HfZrTiN3 (Imm2), (010) surface, 9.0 Å film | GGA-PBE | density of states within about 0.2 eV of the Fermi level: 0.472 states/eV per atom
(001)-oriented rock-salt BaSe surface, 13.1 Å thick film | PBE+rVV10L (remark: doubtful: it includes the strain energy of another functional's geometry) | surface energy: 0.38 J/m²
Nb2W2S5Te3 (Pm) | r2SCAN+D3(BJ) | formation energy: -0.78 eV per atom
(0001)-oriented hexagonal close-packed Li surface, 5.0 Å thick film | GGA-PBEsol | mean distance to the nearest neighbour: 2.915 Å | distance between the film's outermost nuclei: 2.322 Å | shortest distance between two atoms: 2.915 Å